C5H5BF4KNO (Pbcm) / r2SCAN+rVV10 / electrons per atom (filled shells, F 2p) 5.5 / band centre from the valence band top (filled shells, F 2p) -4.35 eV
BrCF₃ (P2₁/c, No. 14) / r2SCAN+rVV10 / electrons per atom (filled shells, C 2p) 1.3 / band centre from the valence band top (filled shells, C 2p) -7.83 eV / electrons per atom (filled shells, Br 4p) 5.0 / band centre from the valence band top (filled shells, Br 4p) -0.84 eV / electrons per atom (filled shells, F 2p) 5.3 / band centre from the valence band top (filled shells, F 2p) -5.22 eV